amorphous HfO2 surface at a coverage of 6.7 OH per nm², C atom (bonded to H, O and C, and to O of the surface) of intact adsorbed butanal, coverage = 0.84/nm2 by r²SCAN ΔSCF on r²SCAN+rVV10 geometries (remark: not checked against measurements; one small patch, and a learned potential made the glass; a bond of the surface opens) → core-level C 1s binding-energy shift (relative to C bonded to H, O and C in gaseous butanal) -1.34 eV, initial-state part of the C 1s shift (relative to C bonded to H, O and C in gaseous butanal) 0.42 eV, final-state (screening) part of the C 1s shift (relative to C bonded to H, O and C in gaseous butanal) -1.76 eV
NH2 on Ir(111) with 7.8 preadsorbed F atoms per nm², supercell area of 1.03 nm² by rev-vdW-DF2 (remark: this method missed its lab check on clean surfaces) → ΔE_form (ref. NH3(g) and H2(g)) -1.06 eV, adsorption energy relative to that on the clean surface (positive = destabilized) -0.56 eV
asymmetric 50.1° grain boundary (2 -3 0)/(-2 8 -7) (Σ39) in CsCl-type RuAl by RPBE (remark: not checked against measurements) → grain boundary energy (γgb) 1.56 J m⁻²
interstitial H near the interface of amorphous HfO2 on amorphous InGaZnO4, 3.3 Å into the amorphous HfO2 from interface 2, bonded to 1 O at charge +1, bonded to 1 Hf + 1 In at charge -1, Fermi level at the VBM of amorphous InGaZnO4, against H2 molecules by HSE06 (remark: one site in one model; not checked against measurements) → defect formation energy E_f for q = +1 -3.13 eV
adlayer of acac on the Co/Si-terminated CoSi2(110) surface, 1.21 nm² cell, acac: acetylacetonate by rev-vdW-DF2 (remark: the surface itself rearranges) → WF at 4.1 per nm² 3.98 eV, average QTAIM (Bader) charge per adsorbate at 4.1 nm⁻² -0.89 e
MoOCl4(ads) → MoCl4(ads) + O(ads) on Mo(110) at a NH precoverage of 5.3 nm⁻², supercell area of 1.12 nm² by harmonic transition-state theory on r²SCAN+rVV10//rev-vdW-DF2 (remark: the same calculation in rev-vdW-DF2 missed its lab check on clean surfaces' barriers; the layer rearranges into a higher form than its reference, and a lower one may exist; may be too fast, as any rise to the separated fragments isn't counted) → log10 of the reactive sticking coefficient at 300 °C, neglecting site blocking by the layer 0.0
low-density a-InGaZnO4 (ρ = 5.24 g/cm³), O atom (bonded to 1 In, 1 Ga and 2 Zn at 1.91 to 2.27 Å), sample 6, generated by quenching, no defect introduced by LAK on r²SCAN geometries (remark: such values missed their lab check; a learned potential made the glass) → ¹⁷O quadrupole coupling constant (C_Q) -3.61 MHz
α-cristobalite SiO2(101) with 4.9 single silanols per nm², band of the O-H stretch of OH bonded to Si (2 modes per cell) at the reacting site before the step O-H* + GaMe3 → O-GaMe2* + CH4, 1.6 nm² cell by PBEsol (remark: not checked against measurements; rough, from few k-points) → IR intensity per cell summed over both in-plane directions 790 km/mol
gas-phase ion-pair formation e⁻ + NMe → N⁺ + CH3⁻ + e⁻ by r²SCAN-D4//ωB97X-D3(BJ) (remark: not checked against measurements) → thermochemical threshold at 0 K 18.07 eV
freestanding (011)-oriented monoclinic ZrO2 (P21/c) thin film with a thickness of 8 cation layers, with 3 adsorbed NH3 per face in a 38 Å² surface unit cell by r²SCAN+rVV10 (remark: not checked against measurements; sensitive to the arrangement of H) → magnitude of the vacuum-level offset between the two faces 0.00 eV, change in ionization potential relative to the bare film (from the bulk VBM, averaged over both surfaces) -1.86 eV
Hf single atom on pristine InSe monolayer, free-standing by RPBE on r²SCAN+rVV10 geometries (remark: the same calculation in r2SCAN+rVV10 missed its lab check; the atom pulls one of the sheet's from its place; a lower state that displaces an atom of the sheet isn't counted) → E_ads at the most favorable site, referenced to the isolated atom, positive for binding 4.24 eV
the aqueous cleavage of the Si-Ge bond of Si(OSiH3)3-GeH3 (a cluster model of SiGe under its native oxide) by F⁻, 3 further explicit waters, etchant at 1 mol/L, associative path by ωB97M-V/C-PCM//B3LYP-D4 (remark: this method missed its lab check) → free energy of the pre-reaction complex with respect to the isolated reactants at 25 °C 50.9 kJ/mol, G_rel of the 1st intermediate (adduct, T = 25 °C, referenced to separated reactants) 21.0 kJ/mol, Gibbs energy at 25 °C of the second transition state, where the silicon–germanium bond breaks, referenced to infinitely separated reactants 38.2 kJ/mol, ΔG of the second intermediate vs. separated reactants (bond broken, new group bound to the center, 25 °C) 15.1 kJ/mol, free-energy change at 25 °C on going from the isolated reactants to the third transition state (formation of the Si-O bond) 29.0 kJ/mol, free energy of the third intermediate, with the bond cleaved and a new group attached to the centre, with respect to the isolated reactants at 25 °C 28.2 kJ/mol